m-HfO$_2$, $\mathrm{F_{O}}$–$\mathrm{H_{i}}$ pair, O sublattice position coordinated by 4 Hf atoms, mean separation 2.20 Å, total spin magnetization 1 μB (charge state -1), 0 μB (charge state -2), metastable state of the -1 defect by HSE06 (remark: it has rearranged away from the named sites; one charge is never the lowest (negative U)) → ε(-/2-) − E$_v$ 5.25 eV, E$_c$ − ε(-/2-) 0.47 eV
amorphous In-Ga-Zn oxide (In:Ga:Zn = 2:1:2), O atom (neighbours Ga at 1.84 Å (which has 4 O), Zn at 1.98 Å (4 O), Zn at 2.05 Å (3 O), Zn at 2.08 Å (4 O); 2.99 Å from the defect) at an O vacancy holding two H (charge 0; as two H on metals; the missing O was bonded to 1 In, 1 Ga and 2 Zn; nearest metals Zn at 2.0 Å, Zn at 2.0 Å, Ga at 2.5 Å, In at 2.8 Å and Zn at 3.1 Å) by r2SCAN (remark: such values missed their lab check; a learned potential made the glass; includes a lasting rearrangement of the glass; the sign means little, as η is near 1) → ¹⁷O quadrupole coupling constant (C_Q) 2.49 MHz, quadrupolar asymmetry 0.96